First-principles data

According to HSE06, Ca4HfN4(01-1) surface in P-1 (terminated by Ca over N, from the bulk band edges) has an electron affinity of 0.64 eV. At the HSE06 level, LaN4PZn2(100) surface in I-42m (terminated by 2 N over LaZn2P, from the bulk band edges) shows an electron affinity of 3.17 eV. According to r2SCAN, CCaN2(010) surface in Pnma (terminated by CCaN2 over CCaN2, from the bulk band edges) has an electron affinity of 0.40 eV. According to HSE06, monoclinic CsHO4S(100) surface (terminated by O over O and Cs, from the bulk band edges) has an electron affinity of 0.76 eV.